Formula, Symmetry, Case, Method, Result
NiZrGeAs, P4/nmm, +2.25% shear strain between [110] and [001], DFT-LDA, DOS within ~0.2 eV of E_F 0.806 states/eV per atom; maximum site-projected spin moment 0.000 μB
ordered GaP0.4As0.4Sb0.2, C2, -, GFN1-xTB (tight binding), atomic volume 24.2 Å3/atom
TaVIr2, I4mm, -, SevenNet-l3i5 (machine-learned potential), bulk modulus K 269 GPa
In2SbTe3, P-3m1, -, r2SCAN meta-GGA, DOS within ~0.4 eV of E_F 0.215 states/eV per atom